| crystal | space group | theory | result | observed |
|---|---|---|---|---|
| Li₂TlSb | Fm-3m | HSE06 | E_f -0.47 eV atom⁻¹ | - |
| skutterudite cobalt triarsenide | - | HSE06 | theoretical band gap 0.63 eV | band gap 0.25 eV (skutterudite, approximate) |
| PbCdF4 | R-3m | r2SCAN | net spin moment 0.00 μB per atom | - |
| Li2GeS3 | Cmc21 | r2SCAN | atomic volume 20.2 Å3/atom | - |